DFT results

At the r2SCAN+rVV10 level, monoclinic Ca(SCN)₂ (C2/c, no. 15) shows a lowest zone-centre optical mode frequency of 81 cm⁻¹ and a frequency of the highest optical mode at the Γ point (LO–TO splitting included) of 2128 cm⁻¹.